Calculations on the vacancy–hydrogen complex (V_Ga–Hᵢ) in monoclinic Ga₂O₃ (charge -2, on the Ga site with 4 O at 1.84 to 1.87 Å, the Ga site with 4 O at 1.84 to 1.87 Å and the Ga site with 4 O at 1.84 to 1.87 Å, atom: Ga with 6 O at 1.94 to 2.02 Å, part of the defect) with PBEsol ΔSCF on r2SCAN geometries (remark: such values missed their lab check, which had only other elements) yield a Ga 2p binding energy minus its site-averaged value in the defect-free lattice of -0.75 eV.

With r2SCAN ΔSCF, we obtain for a Ga atom (neighbours O at 1.83, 1.84, 1.87 and 1.93 Å; nearest metal Zn at 2.87 Å) in amorphous Ga-Zn oxide (Ga:Zn = 1:5) (defect-free, quenched sample 1) (remark: not checked against measurements; a learned potential made the glass) a Ga 2p chemical shift in binding energy, referenced to the average of all Ga sites in the defect-free film of 0.09 eV.

Calculations on a Ga atom (with a share of the trapped electrons; neighbours O at 1.84, 1.87 and 1.90 Å; nearest metal In at 2.61 Å; 1.88 Å from the defect) at an O vacancy (charge 0; the missing O was bonded to 2 In and 1 Ga; nearest metals In at 1.5 Å, Ga at 1.9 Å, Zn at 3.0 Å, In at 3.1 Å and Ga at 3.4 Å) in reduced-density amorphous InGaZnO₄ (ρ = 4.75 g cm⁻³) with HSE06 ΔSCF on r2SCAN geometries (remark: not checked against measurements; a learned potential made the glass; includes a lasting rearrangement of the glass) yield a Ga 2p chemical shift in binding energy, referenced to the average of all Ga sites in the defect-free film of -0.55 eV.

Calculations on a Ga atom (neighbours O at 1.82, 1.85 and 1.89 Å; H at 1.56 Å; nearest metal Ga at 2.97 Å; 1.56 Å from the defect) at interstitial H (charge -1; as H on metal; nearest metals Ga at 1.6 Å, Zn at 2.1 Å, Ga at 2.6 Å, Zn at 2.7 Å and Ga at 3.1 Å) in a-InGaZnO (In:Ga:Zn = 1:1:2) with LAK ΔSCF on r2SCAN geometries (remark: not checked against measurements; a learned potential made the glass; usually not the lowest form at this charge; without the cell's charged background, about 0.2 eV higher per unit of positive charge) yield a Ga 2p chemical shift in binding energy, referenced to the average of all Ga sites in the defect-free film of -0.25 eV.

With r2SCAN ΔSCF, we obtain for the sulfur–vacancy complex (S_N–V_N) in GaN (charge 0, atom: Ga with 2 N at 1.96 to 1.97 Å, 1 S at 2.40 Å and 1 Ga at 2.47 Å, 1.7 Å from the defect) (remark: such values missed their lab check, which had only other elements) a Ga 2p core-level shift relative to the perfect crystal of -0.21 eV, an initial-state contribution to the Ga 2p core-level shift relative to the perfect crystal of 0.26 eV and a final-state relaxation contribution to the Ga 2p BE shift from the perfect-lattice value of -0.47 eV.

Calculations on a Ga atom (bonded to 1 H at 1.75 Å and 3 O at 1.79 to 1.83 Å; bonded to the added H; 0.5 Å into the β-Ga2O3 from the interface) at an O vacancy with added H (charge +1; 1.0 Å into the β-Ga2O3 from the interface) in a stack of amorphous Al₂O₃ film on a β-Ga₂O₃(2̄01) substrate with PBEsol ΔSCF on HSE06 geometries (remark: atoms' shifts narrowly missed their lab check; one small model of the interface; the glass has partly ordered) yield a core-level Ga 2p binding-energy shift (relative to the mean line inside the β-Ga2O3 without the defect) of 0.61 eV, an initial-state part of the Ga 2p shift (relative to the mean line inside the β-Ga2O3 without the defect) of 0.98 eV and a final-state (screening) part of the Ga 2p shift (relative to the mean line inside the β-Ga2O3 without the defect) of -0.37 eV.

With LAK ΔSCF on r2SCAN geometries, we obtain for a Ga atom (with a share of the trapped electrons; neighbours O at 1.86, 1.86 and 2.10 Å; nearest metal Ga at 2.38 Å; 2.36 Å from the defect) at interstitial H (charge -1; as a hydroxyl; nearest metals Ga at 2.4 Å, Ga at 2.4 Å, Ga at 2.5 Å, Ga at 2.5 Å and Ga at 2.6 Å) in amorphous Ga-Zn oxide (Ga:Zn = 2:1) (remark: not checked against measurements; a learned potential made the glass; metals trap two of the electrons, and in HSE06 such forms are almost never as stable as charge +1; without the cell's charged background, about 0.2 eV higher per unit of positive charge) a Ga 2p chemical shift in binding energy, referenced to the average of all Ga sites in the defect-free film of -0.20 eV.

Calculations on a Ga atom (with a share of the trapped electrons; neighbours O at 1.92, 1.97 and 1.98 Å; nearest metal Ga at 2.54 Å; 2.86 Å from the defect) at interstitial H (charge -1; as a hydroxyl; nearest metals Zn at 2.4 Å, Ga at 2.4 Å, Ga at 2.9 Å, Ga at 3.1 Å and Ga at 3.6 Å) in a-Ga-Zn-O (cation ratio Ga:Zn = 5:1) with LAK ΔSCF on r2SCAN geometries (remark: not checked against measurements; a learned potential made the glass; metals trap two of the electrons, and in HSE06 such forms are almost never as stable as charge +1; includes a lasting rearrangement of the glass; without the cell's charged background, about 0.2 eV higher per unit of positive charge) yield a Ga 2p chemical shift in binding energy, referenced to the average of all Ga sites in the defect-free film of -0.96 eV.

Calculations on a Ga atom (neighbours O at 1.85, 1.86 and 1.91 Å; H at 1.54 Å; nearest metal Zn at 3.01 Å; 1.54 Å from the defect) at an O vacancy holding one H (charge -1; as H on metal; the missing O was bonded to 1 In, 1 Ga and 1 Zn; nearest metals Ga at 2.1 Å, Zn at 2.3 Å, Zn at 3.1 Å, In at 3.4 Å and Zn at 3.5 Å) in a-InGaZnO (In:Ga:Zn = 1:3:6) with LAK ΔSCF on r2SCAN geometries (remark: not checked against measurements; a learned potential made the glass; it may ionize in a larger cell; metals trap two of the electrons, and in HSE06 such forms are almost never as stable as charge +1; without the cell's charged background, about 0.2 eV higher per unit of positive charge) yield a Ga 2p chemical shift in binding energy, referenced to the average of all Ga sites in the defect-free film of -0.04 eV.

Calculations on a Ga atom (bonded to 4 O at 1.82 to 1.87 Å; 2.3 Å from the defect's centre; 3.5 Å into the amorphous InGaZnO4 from the interface) at interstitial H (charge +1; 5.0 Å into the amorphous InGaZnO4 from the interface) in a stack of model 2 of the amorphous SiO₂/amorphous InGaZnO₄ heterostructure with r2SCAN ΔSCF on HSE06 geometries (remark: atoms' shifts narrowly missed their lab check; one small model of the interface; includes a wider rearrangement of the stack) yield a XPS binding-energy shift of Ga 2p from the same atom's defect-free value of 0.47 eV.

Calculations on the nitrogen–hydrogen complex (N_As–Hᵢ) in GaAs (charge +1, atom: Ga with 1 N at 2.07 Å and 3 As at 2.44 to 2.51 Å, 2.1 Å from the defect) with HSE06 ΔSCF on r2SCAN geometries (remark: such values missed their lab check, which had only other elements; one k-point can split like atoms by about 0.3 eV) yield a Ga 2p core-level shift relative to the perfect crystal of 0.54 eV.

Calculations on a Ga atom (with a share of the trapped electrons; neighbours O at 1.86, 1.93 and 1.97 Å; nearest metal In at 2.76 Å; 3.13 Å from the defect) at interstitial H (charge -1; as a hydroxyl; nearest metals Zn at 2.5 Å, Ga at 2.8 Å, In at 2.8 Å, In at 3.0 Å and In at 3.0 Å) in amorphous In-Ga-Zn oxide (In:Ga:Zn = 2:1:1) with r2SCAN ΔSCF (remark: not checked against measurements; a learned potential made the glass; it may ionize in a larger cell; metals trap two of the electrons, and in HSE06 such forms are almost never as stable as charge +1; without the cell's charged background, about 0.2 eV higher per unit of positive charge) yield a Ga 2p chemical shift in binding energy, referenced to the average of all Ga sites in the defect-free film of -0.50 eV.

Calculations on a Ga atom (with a share of the trapped electrons; neighbours O at 1.82, 1.86 and 1.90 Å; nearest metal In at 2.60 Å; 3.54 Å from the defect) at an O vacancy holding one H (charge -1; as H on metal; the missing O was bonded to 1 In, 1 Ga and 1 Zn; nearest metals Zn at 1.8 Å, In at 2.3 Å, Ga at 2.8 Å, Zn at 3.2 Å and Ga at 3.5 Å) in amorphous In-Ga-Zn oxide (In:Ga:Zn = 1:3:2) with r2SCAN ΔSCF (remark: not checked against measurements; a learned potential made the glass; metals trap two of the electrons, and in HSE06 such forms are almost never as stable as charge +1; includes a lasting rearrangement of the glass; without the cell's charged background, about 0.2 eV higher per unit of positive charge) yield a Ga 2p chemical shift in binding energy, referenced to the average of all Ga sites in the defect-free film of -0.40 eV.

Calculations on a Ga atom (neighbours O at 1.86, 1.88, 1.89, 2.02 and 2.08 Å; nearest metal Ga at 3.03 Å; 2.83 Å from the defect) at interstitial H (charge +1; as a hydroxyl; nearest metals Ga at 2.5 Å, In at 2.7 Å, Ga at 2.8 Å, Zn at 2.8 Å and In at 2.9 Å) in amorphous In-Ga-Zn oxide (In:Ga:Zn = 2:2:1) with r2SCAN ΔSCF (remark: not checked against measurements; a learned potential made the glass; without the cell's charged background, about 0.2 eV higher per unit of positive charge) yield a Ga 2p chemical shift in binding energy, referenced to the average of all Ga sites in the defect-free film of 0.66 eV.

Calculations on a Ga atom (with a share of the trapped electrons; neighbours O at 1.84, 1.85 and 1.97 Å; nearest metal Ga at 2.46 Å; 1.34 Å from the defect) at an O vacancy (charge 0; the missing O was bonded to 1 In and 2 Ga; nearest metals Ga at 1.3 Å, Ga at 1.6 Å, In at 2.2 Å, In at 3.4 Å and Ga at 3.4 Å) in a-InGaZnO (In:Ga:Zn = 1:4:1) with HSE06 ΔSCF on r2SCAN geometries (remark: not checked against measurements; a learned potential made the glass) yield a Ga 2p chemical shift in binding energy, referenced to the average of all Ga sites in the defect-free film of -0.44 eV.

Calculations on a Ga atom (neighbours O at 1.88, 1.91, 1.91, 1.93 and 1.94 Å; nearest metal Ga at 2.92 Å) in a-In-Ga-O (cation ratio In:Ga = 1:1) (pristine structure from quench run 3) with r2SCAN ΔSCF (remark: not checked against measurements; a learned potential made the glass) yield a Ga 2p chemical shift in binding energy, referenced to the average of all Ga sites in the defect-free film of -0.04 eV.

Calculations on a Ga atom (neighbours O at 1.82, 1.86 and 1.88 Å; H at 1.57 Å; nearest metal Zn at 3.04 Å; 1.57 Å from the defect) at interstitial H (charge -1; as H on metal; nearest metals Ga at 1.6 Å, Ga at 2.2 Å, Ga at 3.0 Å, Zn at 3.1 Å and Zn at 3.3 Å) in a-Ga-Zn-O (cation ratio Ga:Zn = 1:1) with HSE06 ΔSCF on r2SCAN geometries (remark: not checked against measurements; a learned potential made the glass; usually not the lowest form at this charge; without the cell's charged background, about 0.2 eV higher per unit of positive charge) yield a Ga 2p chemical shift in binding energy, referenced to the average of all Ga sites in the defect-free film of -0.23 eV.

With HSE06 ΔSCF on r2SCAN geometries, we obtain for a Ga atom (with a share of the trapped electrons; neighbours O at 1.86, 1.87 and 1.99 Å; nearest metal In at 2.79 Å; 1.6 Å from the defect) at an O vacancy (charge 0; the missing O was bonded to 3 In and 1 Ga; nearest metals Ga at 1.6 Å, In at 1.9 Å, In at 2.4 Å, In at 2.5 Å and In at 3.7 Å) in a-In-Ga-O (cation ratio In:Ga = 3:1) (remark: not checked against measurements; a learned potential made the glass) a Ga 2p chemical shift in binding energy, referenced to the average of all Ga sites in the defect-free film of -0.15 eV.

With HSE06 ΔSCF on r2SCAN geometries, we obtain for a Ga atom (neighbours O at 1.86, 1.90, 1.92, 2.03 and 2.05 Å; nearest metal Zn at 2.70 Å; 3.94 Å from the defect) at interstitial H (charge +1; as a hydroxyl; nearest metals Zn at 2.5 Å, In at 2.7 Å, In at 2.7 Å, In at 2.7 Å and Zn at 2.9 Å) in a-InGaZnO (In:Ga:Zn = 2:1:3) (remark: not checked against measurements; a learned potential made the glass; includes a lasting rearrangement of the glass; without the cell's charged background, about 0.2 eV higher per unit of positive charge) a Ga 2p chemical shift in binding energy, referenced to the average of all Ga sites in the defect-free film of 0.12 eV.

With r2SCAN ΔSCF, we obtain for a Ga atom (with a share of the trapped electrons; neighbours O at 1.87, 1.90 and 1.91 Å; nearest metal In at 2.73 Å; 1.7 Å from the defect) at an O vacancy (charge 0; the missing O was bonded to 2 In, 1 Ga and 1 Zn; nearest metals In at 1.4 Å, Ga at 1.7 Å, Zn at 2.5 Å, In at 2.5 Å and In at 3.7 Å) in amorphous In-Ga-Zn oxide (In:Ga:Zn = 3:1:1) (remark: not checked against measurements; a learned potential made the glass) a Ga 2p chemical shift in binding energy, referenced to the average of all Ga sites in the defect-free film of -0.51 eV.

Calculations on a Ga atom (bonded to 4 N at 1.93 to 1.99 Å; 1.7 Å into the GaN from the interface) in a stack of GaN(11̄00) with an overlayer of Si₃N₄ with r2SCAN ΔSCF on HSE06 geometries (remark: atoms' shifts narrowly missed their lab check; one small model of the interface) yield a Ga 2p CLS vs. mean BE inside GaN of 0.19 eV.

With HSE06 ΔSCF on r2SCAN geometries, we obtain for the nearest metal to an H on metal at an O vacancy holding one H (charge -1; with two electrons trapped on metals) in amorphous In-Ga-Zn oxide (In:Ga:Zn = 5:1:6) (remark: not checked against measurements; a learned potential made the glass; without the cell's charged background, about 0.2 eV higher per unit of positive charge; most sites may ionize in a larger cell; some sites aren't minima in HSE06; some sites include a lasting rearrangement of the glass; most sites are probably less stable than at charge +1) a site-averaged Ga 2p CLS (4 Ga sites, site BE minus mean Ga BE in the defect-free film) of 0.12 eV, a minimum Ga 2p core-level binding-energy shift over 4 Ga sites (relative to the Ga mean in the defect-free film) of -0.13 eV and a Ga 2p core-level binding energy shift relative to the Ga average in the defect-free film (maximum over 4 sites where the atom is Ga) of 0.56 eV.

Calculations on a Ga atom (neighbours O at 1.85, 1.85 and 1.89 Å; H at 1.60 Å; nearest metal Zn at 2.89 Å; 1.6 Å from the defect) at interstitial H (charge -1; as H on metal; nearest metals Ga at 1.6 Å, Zn at 2.0 Å, In at 2.7 Å, Zn at 3.0 Å and Zn at 3.3 Å) in a-InGaZnO (In:Ga:Zn = 4:2:3) with HSE06 ΔSCF on r2SCAN geometries (remark: not checked against measurements; a learned potential made the glass; usually not the lowest form at this charge; without the cell's charged background, about 0.2 eV higher per unit of positive charge) yield a Ga 2p chemical shift in binding energy, referenced to the average of all Ga sites in the defect-free film of -0.27 eV.